Simulation summary

HSE06 on r²SCAN geometries run on amorphous InGaZnO4 cooled from the melt at 3 K/ps, O atom (neighbours Ga at 1.82 Å (which has 4 O), Ga at 1.85 Å (3 O), Zn at 2.03 Å (5 O); 3.08 Å from the defect) at an O vacancy (charge +1; the missing O was bonded to 1 In, 1 Ga and 1 Zn; nearest metals Ga at 1.9 Å, In at 2.1 Å, Zn at 2.2 Å, Ga at 3.6 Å and Ga at 3.7 Å) (remark: a learned potential made the glass; this form is never the stable one in HSE06) finished: integrated s spin density within the atom's PAW sphere = 0.006 electrons, p-orbital spin population in the atom's PAW sphere = 0.046 electrons
LAK on r²SCAN geometries run on a-InGaZnO (In:Ga:Zn = 1:1:4), Zn atom (neighbours O at 1.90, 1.96 and 1.96 Å; H at 1.71 Å; nearest metal Zn at 2.69 Å; 1.71 Å from the defect) at interstitial H (charge 0; as H on metal; nearest metals Zn at 1.7 Å, In at 2.0 Å, Zn at 2.7 Å, In at 2.8 Å and Zn at 3.2 Å) (remark: a learned potential made the glass; the structure isn't a minimum in HSE06; this form is never the stable one in HSE06) finished: integrated s spin density within the atom's PAW sphere = -0.010 electrons, p-orbital spin population in the atom's PAW sphere = 0.000 electrons, d-projected spin population within the atomic PAW sphere = 0.060 electrons
LAK on r²SCAN geometries run on a-In-Ga-O (cation ratio In:Ga = 1:1), In atom (neighbours O at 2.04, 2.05, 2.11 and 2.14 Å; nearest metal Ga at 3.37 Å; 4.79 Å from the defect) at an O vacancy (charge +1; the missing O was bonded to 3 Ga; nearest metals Ga at 1.9 Å, Ga at 2.2 Å, Ga at 2.2 Å, Ga at 3.3 Å and In at 3.3 Å) (remark: a learned potential made the glass; it may ionize in a larger cell; this form is never the stable one in HSE06) finished: integrated s spin density within the atom's PAW sphere = 0.005 electrons, p-orbital spin population in the atom's PAW sphere = 0.002 electrons, d-projected spin population within the atomic PAW sphere = 0.001 electrons
HSE06 on r²SCAN geometries run on a-InGaZnO (In:Ga:Zn = 3:1:1), O atom (neighbours Ga at 1.92 Å (which has 3 O), Zn at 1.95 Å (4 O), In at 2.06 Å (4 O), In at 2.31 Å (5 O); 2.47 Å from the defect) at an O vacancy (charge +1; the missing O was bonded to 2 In, 1 Ga and 1 Zn; nearest metals Ga at 1.6 Å, In at 2.2 Å, In at 2.3 Å, Zn at 2.6 Å and Ga at 3.2 Å) (remark: a learned potential made the glass; the structure isn't a minimum in HSE06; it may ionize in a larger cell; this form is never the stable one in HSE06) finished: integrated s spin density within the atom's PAW sphere = 0.010 electrons, p-orbital spin population in the atom's PAW sphere = 0.059 electrons
LAK on r²SCAN geometries run on a-Ga-Zn-O (cation ratio Ga:Zn = 1:1), Ga atom (neighbours O at 1.83, 1.88 and 1.90 Å; H at 1.61 Å; nearest metal Zn at 2.86 Å; 1.61 Å from the defect) at an O vacancy holding one H (charge 0; as H on metal; the missing O was bonded to 2 Ga and 2 Zn; nearest metals Ga at 1.8 Å, Ga at 1.8 Å, Zn at 2.3 Å, Zn at 2.3 Å and Zn at 3.5 Å) (remark: a learned potential made the glass; this form is never the stable one in HSE06) finished: integrated s spin density within the atom's PAW sphere = -0.002 electrons, p-orbital spin population in the atom's PAW sphere = 0.006 electrons, d-projected spin population within the atomic PAW sphere = 0.005 electrons
r2SCAN run on a-Ga-Zn-O (cation ratio Ga:Zn = 2:1), Ga atom (neighbours O at 1.79, 1.89, 1.89 and 1.89 Å; nearest metal Ga at 2.84 Å; 4.25 Å from the defect) at an O vacancy (charge +1; the missing O was bonded to 3 Ga; nearest metals Ga at 1.8 Å, Ga at 1.9 Å, Ga at 2.7 Å, Ga at 3.4 Å and Zn at 3.4 Å) (remark: a learned potential made the glass; this form is never the stable one in HSE06) finished: integrated s spin density within the atom's PAW sphere = 0.005 electrons, p-orbital spin population in the atom's PAW sphere = 0.004 electrons, d-projected spin population within the atomic PAW sphere = 0.001 electrons
r2SCAN run on amorphous Ga2O3 (a-Ga2O3), Ga atom (neighbours O at 1.85, 1.87, 1.95 and 1.96 Å; H at 2.00 Å; nearest metal Ga at 3.12 Å; 1.83 Å from the defect) at an O vacancy holding one H (charge 0; as H on metal; the missing O was bonded to 3 Ga; nearest metals Ga at 1.8 Å, Ga at 2.0 Å, Ga at 2.6 Å, Ga at 2.7 Å and Ga at 3.0 Å) (remark: a learned potential made the glass; it may ionize in a larger cell; this form is never the stable one in HSE06) finished: integrated s spin density within the atom's PAW sphere = 0.015 electrons, p-orbital spin population in the atom's PAW sphere = 0.008 electrons, d-projected spin population within the atomic PAW sphere = 0.001 electrons
LAK on r²SCAN geometries run on a-InGaZnO (In:Ga:Zn = 4:1:1), In atom (neighbours O at 2.11, 2.14, 2.17, 2.26, 2.28 and 2.61 Å; nearest metal In at 3.22 Å; 4.19 Å from the defect) at an O vacancy (charge +1; the missing O was bonded to 4 In; nearest metals In at 2.2 Å, In at 2.2 Å, In at 2.3 Å, In at 2.7 Å and In at 3.8 Å) (remark: a learned potential made the glass; it may ionize in a larger cell; this form is never the stable one in HSE06) finished: integrated s spin density within the atom's PAW sphere = 0.006 electrons, p-orbital spin population in the atom's PAW sphere = 0.000 electrons, d-projected spin population within the atomic PAW sphere = 0.001 electrons
HSE06 on r²SCAN geometries run on a-InGaZnO (In:Ga:Zn = 2:3:1), In atom (neighbours O at 2.06, 2.13, 2.14, 2.19, 2.26 and 2.53 Å; nearest metal Ga at 3.07 Å; 4.97 Å from the defect) at an O vacancy holding one H (charge 0; as H on metal; the missing O was bonded to 2 In and 2 Ga; nearest metals In at 1.7 Å, Zn at 1.8 Å, Ga at 2.2 Å, Ga at 3.2 Å and Ga at 3.6 Å) (remark: a learned potential made the glass; it may ionize in a larger cell; this form is never the stable one in HSE06) finished: integrated s spin density within the atom's PAW sphere = 0.003 electrons, p-orbital spin population in the atom's PAW sphere = 0.001 electrons, d-projected spin population within the atomic PAW sphere = 0.000 electrons
LAK on r²SCAN geometries run on amorphous In-Zn oxide (In:Zn = 1:3), O atom (neighbours Zn at 1.93 Å (which has 4 O), Zn at 1.95 Å (3 O), Zn at 1.95 Å (3 O), In at 2.22 Å (5 O); 2.48 Å from the defect) at an O vacancy (charge +1; the missing O was bonded to 1 In and 3 Zn; nearest metals Zn at 2.0 Å, Zn at 2.2 Å, In at 2.4 Å, Zn at 2.8 Å and Zn at 3.4 Å) (remark: a learned potential made the glass; it may ionize in a larger cell; this form is never the stable one in HSE06) finished: integrated s spin density within the atom's PAW sphere = 0.009 electrons, p-orbital spin population in the atom's PAW sphere = 0.060 electrons
LAK on r²SCAN geometries run on a-Ga-Zn-O (cation ratio Ga:Zn = 1:2), O atom (neighbours Zn at 1.92 Å (which has 4 O), Zn at 1.96 Å (5 O), Zn at 1.97 Å (4 O), Ga at 2.21 Å (4 O); 2.95 Å from the defect) at an O vacancy (charge +1; the missing O was bonded to 1 Ga and 2 Zn; nearest metals Ga at 1.7 Å, Zn at 1.9 Å, Zn at 2.3 Å, Ga at 3.0 Å and Ga at 3.5 Å) (remark: a learned potential made the glass; this form is never the stable one in HSE06) finished: integrated s spin density within the atom's PAW sphere = 0.006 electrons, p-orbital spin population in the atom's PAW sphere = 0.058 electrons
r2SCAN run on amorphous In-Ga-Zn oxide (In:Ga:Zn = 1:2:1), O atom (neighbours Zn at 1.97 Å (which has 4 O), In at 2.15 Å (4 O), In at 2.23 Å (6 O), Ga at 2.28 Å (5 O); 2.28 Å from the defect) at an O vacancy (charge +1; the missing O was bonded to 1 In and 2 Zn; nearest metals Zn at 1.8 Å, In at 1.8 Å, Zn at 1.9 Å, Ga at 3.5 Å and Ga at 3.7 Å) (remark: a learned potential made the glass; this form is never the stable one in HSE06) finished: integrated s spin density within the atom's PAW sphere = 0.010 electrons, p-orbital spin population in the atom's PAW sphere = 0.082 electrons
r2SCAN run on a-In-Zn-O (cation ratio In:Zn = 2:1), O atom (neighbours In at 2.10 Å (which has 4 O), In at 2.20 Å (6 O), In at 2.21 Å (5 O), In at 2.29 Å (6 O); 3.2 Å from the defect) at an O vacancy (charge +1; the missing O was bonded to 3 In; nearest metals In at 1.9 Å, In at 2.1 Å, In at 2.2 Å, Zn at 3.5 Å and Zn at 3.6 Å) (remark: a learned potential made the glass; the structure isn't a minimum in HSE06; it may ionize in a larger cell; this form is never the stable one in HSE06) finished: integrated s spin density within the atom's PAW sphere = 0.005 electrons, p-orbital spin population in the atom's PAW sphere = 0.047 electrons
LAK on r²SCAN geometries run on amorphous Ga-Zn oxide (Ga:Zn = 1:5), O atom (neighbours Zn at 1.91 Å (which has 3 O), Zn at 1.98 Å (4 O), Zn at 1.99 Å (4 O), Zn at 2.05 Å (4 O); 2.8 Å from the defect) at an O vacancy (charge +1; the missing O was bonded to 1 Ga and 2 Zn; nearest metals Ga at 1.7 Å, Zn at 1.9 Å, Zn at 2.0 Å, Ga at 3.1 Å and Zn at 3.2 Å) (remark: a learned potential made the glass; this form is never the stable one in HSE06) finished: integrated s spin density within the atom's PAW sphere = 0.004 electrons, p-orbital spin population in the atom's PAW sphere = 0.059 electrons
HSE06 on r²SCAN geometries run on a-InGaZnO (In:Ga:Zn = 2:1:2), In atom (neighbours O at 2.07, 2.14, 2.15, 2.16 and 2.22 Å; nearest metal Ga at 2.93 Å; 5.01 Å from the defect) at an O vacancy (charge +1; the missing O was bonded to 3 In and 1 Zn; nearest metals In at 2.0 Å, Zn at 2.1 Å, In at 2.2 Å, In at 2.6 Å and Zn at 3.6 Å) (remark: a learned potential made the glass; this form is never the stable one in HSE06) finished: integrated s spin density within the atom's PAW sphere = 0.002 electrons, p-orbital spin population in the atom's PAW sphere = 0.000 electrons, d-projected spin population within the atomic PAW sphere = 0.000 electrons
LAK on r²SCAN geometries run on a-InGaZnO (In:Ga:Zn = 1:1:2), Ga atom (neighbours O at 1.78, 1.82, 1.87 and 2.03 Å; nearest metal Zn at 2.90 Å; 4.48 Å from the defect) at interstitial H (charge 0; as H on metal; nearest metals Zn at 1.6 Å, Zn at 2.1 Å, Zn at 2.8 Å, Zn at 3.2 Å and In at 3.3 Å) (remark: a learned potential made the glass; the structure isn't a minimum in HSE06; this form is never the stable one in HSE06) finished: integrated s spin density within the atom's PAW sphere = 0.002 electrons, p-orbital spin population in the atom's PAW sphere = 0.006 electrons, d-projected spin population within the atomic PAW sphere = 0.003 electrons
HSE06 on r²SCAN geometries run on a-InGaZnO (In:Ga:Zn = 1:3:2), O atom (neighbours Ga at 1.95 Å (which has 4 O), Zn at 2.01 Å (4 O), Zn at 2.11 Å (4 O), In at 2.21 Å (6 O); 2.56 Å from the defect) at interstitial H (charge 0; as H on metal; nearest metals Zn at 1.6 Å, Ga at 2.5 Å, Zn at 2.8 Å, Ga at 3.0 Å and In at 3.2 Å) (remark: a learned potential made the glass; the structure isn't a minimum in HSE06; this form is never the stable one in HSE06) finished: integrated s spin density within the atom's PAW sphere = 0.007 electrons, p-orbital spin population in the atom's PAW sphere = 0.125 electrons
r2SCAN run on a-InGaZnO (In:Ga:Zn = 2:1:3), In atom (neighbours O at 2.08, 2.12, 2.18, 2.21, 2.27 and 2.29 Å; nearest metal Zn at 3.11 Å; 3.53 Å from the defect) at an O vacancy (charge +1; the missing O was bonded to 2 In and 2 Zn; nearest metals Zn at 2.0 Å, In at 2.1 Å, In at 2.4 Å, Zn at 2.8 Å and In at 3.4 Å) (remark: a learned potential made the glass; it may ionize in a larger cell; this form is never the stable one in HSE06) finished: integrated s spin density within the atom's PAW sphere = 0.004 electrons, p-orbital spin population in the atom's PAW sphere = 0.000 electrons, d-projected spin population within the atomic PAW sphere = 0.000 electrons
LAK on r²SCAN geometries run on a-In-Zn-O (cation ratio In:Zn = 1:2), O atom (neighbours Zn at 1.95 Å (which has 4 O), Zn at 1.95 Å (3 O), Zn at 2.07 Å (4 O), In at 2.09 Å (5 O); 2.42 Å from the defect) at interstitial H (charge 0; as H on metal; nearest metals Zn at 1.7 Å, Zn at 1.8 Å, In at 2.8 Å, Zn at 2.9 Å and Zn at 3.3 Å) (remark: a learned potential made the glass; the structure isn't a minimum in HSE06; this form is never the stable one in HSE06) finished: integrated s spin density within the atom's PAW sphere = 0.003 electrons, p-orbital spin population in the atom's PAW sphere = 0.089 electrons
HSE06 on r²SCAN geometries run on a-In-Ga-O (cation ratio In:Ga = 2:1), In atom (neighbours O at 2.16, 2.16, 2.20, 2.23, 2.27 and 2.27 Å; nearest metal In at 3.12 Å; 5.22 Å from the defect) at an O vacancy (charge +1; the missing O was bonded to 4 In; nearest metals In at 2.1 Å, In at 2.1 Å, In at 2.4 Å, In at 2.4 Å and Ga at 3.8 Å) (remark: a learned potential made the glass; it may ionize in a larger cell) finished: integrated s spin density within the atom's PAW sphere = 0.002 electrons, p-orbital spin population in the atom's PAW sphere = 0.001 electrons, d-projected spin population within the atomic PAW sphere = 0.000 electrons
r2SCAN run on amorphous Ga-Zn oxide (Ga:Zn = 5:1), H atom (neighbours Zn at 1.64 Å (which has 3 O); nearest O at 2.26 and 2.38 Å; H at 2.12 Å) with the most spin in its sphere at an O vacancy holding two H (charge +1; as two H on metals; the missing O was bonded to 2 Ga and 2 Zn; nearest metals Ga at 2.0 Å, Zn at 2.0 Å, Zn at 2.3 Å, Ga at 2.4 Å and Ga at 3.3 Å) (remark: a learned potential made the glass; this form is never the stable one in HSE06) finished: integrated s spin density within the atom's PAW sphere = 0.208 electrons
r2SCAN run on a-InGaZnO (In:Ga:Zn = 1:3:6), In atom (neighbours O at 2.05, 2.09, 2.14, 2.18 and 2.20 Å; nearest metal Zn at 2.92 Å; 5.15 Å from the defect) at an O vacancy (charge +1; the missing O was bonded to 1 In, 2 Ga and 1 Zn; nearest metals Ga at 1.7 Å, Zn at 2.2 Å, In at 2.6 Å, Ga at 2.8 Å and Ga at 3.1 Å) (remark: a learned potential made the glass; this form is never the stable one in HSE06) finished: integrated s spin density within the atom's PAW sphere = 0.002 electrons, p-orbital spin population in the atom's PAW sphere = 0.001 electrons, d-projected spin population within the atomic PAW sphere = 0.001 electrons
r2SCAN run on a-InGaZnO (In:Ga:Zn = 1:4:1), Ga atom (neighbours O at 1.84, 1.87 and 1.87 Å; nearest metal In at 3.03 Å; 1.81 Å from the defect) with the most spin in its sphere at an O vacancy (charge +1; the missing O was bonded to 2 Ga and 1 Zn; nearest metals Ga at 1.8 Å, Ga at 1.9 Å, Zn at 2.2 Å, Zn at 3.6 Å and Zn at 3.7 Å) (remark: a learned potential made the glass; this form is never the stable one in HSE06) finished: integrated s spin density within the atom's PAW sphere = 0.070 electrons, p-orbital spin population in the atom's PAW sphere = 0.085 electrons, d-projected spin population within the atomic PAW sphere = 0.007 electrons
r2SCAN run on a-In-Zn-O (cation ratio In:Zn = 1:1), Zn atom (neighbours O at 1.90, 1.98 and 2.00 Å; nearest metal Zn at 2.80 Å; 1.91 Å from the defect) at an O vacancy (charge +1; the missing O was bonded to 1 In and 2 Zn; nearest metals Zn at 1.7 Å, Zn at 1.9 Å, In at 2.4 Å, In at 3.4 Å and Zn at 3.6 Å) (remark: a learned potential made the glass; it may ionize in a larger cell; this form is never the stable one in HSE06) finished: integrated s spin density within the atom's PAW sphere = 0.036 electrons, p-orbital spin population in the atom's PAW sphere = 0.044 electrons, d-projected spin population within the atomic PAW sphere = 0.009 electrons
LAK on r²SCAN geometries run on a-InGaZnO (In:Ga:Zn = 2:1:1), In atom (neighbours O at 2.16, 2.21, 2.22, 2.24, 2.25 and 2.29 Å; nearest metal Ga at 3.13 Å; 4.91 Å from the defect) at an O vacancy (charge +1; the missing O was bonded to 1 In, 1 Ga and 1 Zn; nearest metals Zn at 1.7 Å, Ga at 2.0 Å, In at 2.2 Å, Ga at 2.8 Å and Zn at 3.5 Å) (remark: a learned potential made the glass; it may ionize in a larger cell; this form is never the stable one in HSE06) finished: integrated s spin density within the atom's PAW sphere = 0.001 electrons, p-orbital spin population in the atom's PAW sphere = 0.001 electrons, d-projected spin population within the atomic PAW sphere = 0.001 electrons
HSE06 on r²SCAN geometries run on a-InGaZnO (In:Ga:Zn = 3:2:1), In atom (neighbours O at 2.09, 2.09, 2.12, 2.20 and 2.47 Å; nearest metal Ga at 3.07 Å; 2.7 Å from the defect) at an O vacancy (charge +1; the missing O was bonded to 3 In and 1 Ga; nearest metals In at 1.6 Å, Ga at 2.0 Å, In at 2.5 Å, In at 2.7 Å and Zn at 3.3 Å) (remark: a learned potential made the glass; it may ionize in a larger cell; this form is never the stable one in HSE06) finished: integrated s spin density within the atom's PAW sphere = 0.008 electrons, p-orbital spin population in the atom's PAW sphere = 0.001 electrons, d-projected spin population within the atomic PAW sphere = 0.000 electrons
r2SCAN run on a-In-Zn-O (cation ratio In:Zn = 5:1), In atom (neighbours O at 2.10, 2.15, 2.16, 2.26 and 2.50 Å; H at 2.10 Å; nearest metal Zn at 3.22 Å; 2.1 Å from the defect) at an O vacancy holding two H (charge +1; as two H on metals; the missing O was bonded to 4 In and 1 Zn; nearest metals Zn at 1.9 Å, In at 2.4 Å, In at 2.6 Å, In at 2.8 Å and In at 2.8 Å) (remark: a learned potential made the glass; the structure isn't a minimum in HSE06; this form is never the stable one in HSE06) finished: integrated s spin density within the atom's PAW sphere = -0.005 electrons, p-orbital spin population in the atom's PAW sphere = 0.005 electrons, d-projected spin population within the atomic PAW sphere = 0.014 electrons
HSE06 on r²SCAN geometries run on a-InGaZnO (In:Ga:Zn = 3:1:2), O atom (neighbours Zn at 1.97 Å (which has 3 O), Zn at 1.99 Å (4 O), In at 2.18 Å (6 O), In at 2.26 Å (6 O); 3.05 Å from the defect) at an O vacancy (charge +1; the missing O was bonded to 3 In and 1 Zn; nearest metals Zn at 1.7 Å, In at 2.1 Å, In at 2.4 Å, In at 2.7 Å and In at 3.4 Å) (remark: a learned potential made the glass; it may ionize in a larger cell; this form is never the stable one in HSE06) finished: integrated s spin density within the atom's PAW sphere = 0.007 electrons, p-orbital spin population in the atom's PAW sphere = 0.045 electrons
HSE06 on r²SCAN geometries run on a-In-Zn-O (cation ratio In:Zn = 1:5), In atom (neighbours O at 2.11, 2.11, 2.12, 2.17 and 2.32 Å; nearest metal Zn at 2.89 Å; 2.74 Å from the defect) at interstitial H (charge 0; as H on metal; nearest metals Zn at 1.6 Å, Zn at 1.8 Å, In at 2.7 Å, Zn at 2.9 Å and Zn at 2.9 Å) (remark: a learned potential made the glass; the structure isn't a minimum in HSE06; this form is never the stable one in HSE06) finished: integrated s spin density within the atom's PAW sphere = -0.002 electrons, p-orbital spin population in the atom's PAW sphere = -0.003 electrons, d-projected spin population within the atomic PAW sphere = -0.001 electrons